DFT results

Task: estimate the DFT (LDA) result for Mo₃S₃Se₂Te (space group P3m1, No. 156) (under uniaxial strain of +0.8% in the [1-100] direction).
Answer: strain energy per atom 0.666 meV per atom and axial stress under uniaxial loading (tensile positive) 1.386 GPa

Q: What does DFT-PBEsol give for AuGeAs₂ (space group C2/m, No. 12) (under 5 GPa) (remark: without LO-TO splitting)?
A: The maximum zone-center phonon frequency (no LO-TO splitting) is 223 cm-1.

Task: estimate the DFT (LDA) result for ordered K₁.₅Li₀.₅O (space group Pn-3m, No. 224) (remark: doubtful: the cell and its end members may not have kept one structure).
Answer: mixing enthalpy with respect to Fm-3m Li₂O and Fm-3m K₂O 230.7 meV per atom

Task: estimate the DFT (r2SCAN) result for geikielite (magnesium metatitanate) (under uniaxial strain of -1.5% in the [0001] direction).
Answer: lowest ω_opt(Γ) (< 0 if imaginary) 232.8 cm-1, Tr(κL)/3 at 300 K 13.50 W/mK, κL (⊥ c, 300 K) 13.85 W/mK, lattice thermal conductivity κL along c at 300 K 12.80 W/mK and direction-averaged lattice contribution to the thermal conductivity at 300 K with every element isotopically pure 13.65 W/mK
Experimentally, unstrained MgTiO3 (R-3) has a thermal conductivity of 7.53 W/(m K) (commercial dielectric ceramic grade) and a thermal conductivity of 6.7 W/(m K) (ceramic, 298 K, 1.7% porosity).